Calculated properties

a-InGaZnO4, O atom (bonded to 2 In and 2 Zn; to 2 In and 1 Zn without the defect; 2.40 Å from the defect) at interstitial H (charge -1; as H on metal; nearest metals Zn at 1.7 Å, Zn at 1.8 Å, In at 2.2 Å, Zn at 2.5 Å and In at 3.2 Å)
functional: LAK on r2SCAN geometries
remark: such values missed their lab check; a learned potential made the glass; usually not the lowest form at this charge
C_Q(¹⁷O): -3.86 MHz